Computed values

At the HSE06 level, Cd2HgZn3S6 in P3m1 shows a formation energy per atom of -0.8 eV atom⁻¹.
At the PBEsol level, Hg3Zn3Se3STe2 in Cm shows a formation energy per atom of -0.3 eV atom⁻¹.